DFT results

With PBEsol, we obtain for a neutral Si-on-C antisite defect (Si_{C}) (site 3 of 5) in triclinic Sn4Si4C5Ge3 (P1) (32-atom cell) an average outward breathing displacement of the defect's nearest neighbours of 0.022 angstrom and a max. displacement of host atoms of 0.614 angstrom.
Calculations on a neutral Hf vacancy (3-fold site) in Hf3C2Sb (P63/mmc) (48-atom cell) with r2SCAN yield an average outward breathing displacement of the defect's nearest neighbours of 0.106 angstrom and a max. displacement of host atoms of 0.106 angstrom.
Calculations on orthorhombic Sr2HfTe4 (Pbam) with N12-SX yield a calculated smallest direct gap of 1.037 eV.
Calculations on the tetragonal Hf4C3N(110) surface (P4/mmm) (4.6 Å film) with rev-vdW-DF2 (remark: doubtful: it includes the strain energy of another functional's geometry) yield a surface energy γ of 2.3 J/m².